DFT results

NH2 + H on Si(100)-(2×1), one each per dimer, NH2 same-side along the row, recoil ejection of Si from the surface, outward normal kick of 13.48 eV, Si site with 4 Si-Si bonds to the surface, 3.49 Å down from the uppermost atom, 1.18 nm² surface cell at 0 K, one trajectory by r²SCAN molecular dynamics => F_restoring on Si at t = 56.91 fs 1.01 eV/Å, F_restoring on Si at t = 67.41 fs 1.00 eV/Å, F_restoring on Si at t = 80.35 fs 0.77 eV/Å, F_restoring on Si at t = 95.35 fs 0.55 eV/Å, F_restoring on Si at t = 109.57 fs 0.29 eV/Å
bare Si0.5Ge0.5(100), with buckled dimers (p(2×2)), recoil ejection of Si from the surface, kick along the outward normal to the Si atom, which has 3 Si-Ge and 1 Si-Si bonds to the surface and lies 1.55 Å below the highest atom, 1.22 nm² cell at 0 K, one trajectory after a recoil of 9.686 eV by r²SCAN molecular dynamics => F_restoring on Si at t = 6.72 fs 3.38 eV/Å, F_restoring on Si at t = 14.07 fs 3.37 eV/Å, F_restoring on Si at t = 20.79 fs 2.12 eV/Å, F_restoring on Si at t = 29.3 fs 1.06 eV/Å, F_restoring on Si at t = 38.2 fs 1.73 eV/Å, F_restoring on Si at t = 49.73 fs 1.97 eV/Å